mBJ gives AlBP$_{2}$ [#6] (+1% strain along [001], no Poisson relaxation) a hole effective mass m$_{h}$* harmonically averaged over directions of 0.426 m_e.
DFT (r2SCAN) gives TiSi$_{2}$GeO$_{8}$ [#2] (at 16 GPa) a hole effective mass m$_{h}$* harmonically averaged over directions of 1.408 m_e.
DFT (PBE) gives Mg$_{2}$TiSiO$_{6}$ [#146] a hole effective mass m$_{h}$* harmonically averaged over directions of 1.688 m_e, a Hill shear modulus of 95.07 GPa, a polycrystalline Young's modulus (Hill) of 241.2 GPa, a C$_{11}$ of 353.5 GPa and a C$_{12}$ of 142.6 GPa.
DFT (PBE) gives a sheet of AgP2BiSe6 (-3% biaxial strain in its plane) a hole effective mass m$_{h}$* harmonically averaged over directions of 1.204 m_e, a total energy per atom referenced to zero strain of 12.26 meV atom⁻¹ and a mean in-plane stress (σ$_{xx}$ + σ$_{yy}$)/2 (negative in compression) of -1.805 N/m.